Calculated properties

Calculations on a C dopant on an O site next to a C dopant on an O site (C(O)–C(O)) in alpha-aluminum(III) oxide (charge -2, C1 symmetry, atom: the defect's C with the shorter distance to its nearest Al, with 4 Al and 1 C as neighbours) with r²SCAN yield an ωE (stiffest axis, all other atoms clamped) of 888 cm⁻¹, an Einstein wavenumber along the intermediate principal axis (all other atoms fixed) of 774 cm⁻¹ and a ν̃_E (softest axis, all other atoms fixed) of 467 cm⁻¹.

Calculations on F on C's site next to a vacancy of C in 4H-SiC (space group P63mc) (4H polytype, charge +3, C1 symmetry, atom: the defect's F, with 2 Si as neighbours) with HSE06 at r2SCAN's lattice yield an ωE (stiffest axis, all other atoms clamped) of 315 cm⁻¹.

Calculations on a Si antisite on the N site next to interstitial H (Si(N)–H(i)) in beta-trisilicon tetranitride (space group #176) (charge 0, C1 but nearly Cs symmetry, atom: the defect's H, with 1 Si as neighbours) with r²SCAN yield an ωE (stiffest axis, all other atoms clamped) of 2223 cm⁻¹, an Einstein wavenumber along the intermediate principal axis (all other atoms fixed) of 814 cm⁻¹ and a ν̃_E (softest axis, all other atoms fixed) of 634 cm⁻¹.

Calculations on an In dopant on a Ga site next to interstitial H (In(Ga)–H(i)) in GaN (gallium mononitride) (charge -1, Cs symmetry, atom: the defect's H, with 2 Ga and 1 In as neighbours) with r²SCAN yield an ωE (stiffest axis, all other atoms clamped) of 1490 cm⁻¹, an Einstein wavenumber along the intermediate principal axis (all other atoms fixed) of 1346 cm⁻¹ and a ν̃_E (softest axis, all other atoms fixed) of 1173 cm⁻¹.

With r²SCAN, we obtain for an Al dopant on a Hf site next to a N dopant on an O site (Al(Hf)–N(O)) in monoclinic hafnium(IV) oxide (charge +3, at a 3-fold site of O, C1 symmetry, atom: the defect's Al, with 4 O and 1 N as neighbours) an ωE (stiffest axis, all other atoms clamped) of 543 cm⁻¹, an Einstein wavenumber along the intermediate principal axis (all other atoms fixed) of 465 cm⁻¹ and a ν̃_E (softest axis, all other atoms fixed) of 398 cm⁻¹.

With r²SCAN, we obtain for a B dopant on a Si site next to interstitial Na (B(Si)–Na(i)) in alpha-quartz silicon(IV) oxide (charge 0, C1 symmetry, atom: the defect's B, with 4 O as neighbours) an ωE (stiffest axis, all other atoms clamped) of 942 cm⁻¹, an Einstein wavenumber along the intermediate principal axis (all other atoms fixed) of 824 cm⁻¹ and a ν̃_E (softest axis, all other atoms fixed) of 743 cm⁻¹.

With PBEsol at r2SCAN's lattice, we obtain for substitutional Au next to the Si self-interstitial (Au(Si)–Si(i)) in Si (elemental silicon) (charge -1, C3v symmetry, atom: the defect's Si, with 1 Au and 9 Si as neighbours) an Einstein wavenumber ν̃_E in the stiffest direction with the remaining atoms held fixed (supercell of 64 sites, one k-point) of 366 cm⁻¹.